Simulation summary

formula & space group & system & functional & on-site IFC of Fe (softest axis) [eV/Å²] & on-site force constant of Fe along the intermediate principal axis [eV/Å²] & on-site force constant of Fe along the stiffest direction [eV/Å²] \\
\hline
bixbyite indium sesquioxide & No. 206 & iron atom occupying an indium lattice site (Fe_{In}), S6-symmetric In site, charge +1, 4 unpaired electrons & r2SCAN & 9.3 & 18.9 & 21.6 \\